We ran PBEsol on BiSb$_{3}$In$_{4}$O$_{12}$ (Pm) and found that its CBM effective mass is 0.62 m0.
When AgAu$_{2}$TlTiS$_{4}$ (P$\bar{4}$2m) is calculated with PBEsol, the formation enthalpy is -0.48 eV/atom.
When TaNbWMo (F-43m) is calculated with PBEsol, the lowest q = 0 optical phonon frequency ν$_{opt}$ (minus sign if imaginary) is 174.5 cm⁻¹, the EPC constant λ is 0.255 and the conduction-electron mean free path at 300 K is 16.86 nm.
Experiment gives Cu2Al (phase not stated) a formation enthalpy of -0.239 eV/atom (298 K). We ran PET-MAD-S 1.6 (machine-learned potential) on Cu2Al (C2/m) and found that its formation enthalpy is -0.17 eV/atom.
We ran HSE06 on Ba$_{2}$BiBr (C2/m) and found that its theoretical electronic band gap is 1.39 eV.
When LuBr2Cl (P1) is calculated with GAM, the harmonic average of the effective mass of holes over crystal directions is 1.188 m0.
Measurements on HfS2 (P-3m1) find a band gap of 1.96 eV. We ran PBEsol on 1T-HfS$_{2}$ and found that its theoretical electronic band gap is 1.04 eV.
We ran HISS on In5Al2P4As3 (R3m) and found that its mean atomic volume is 24.8 A^3/atom.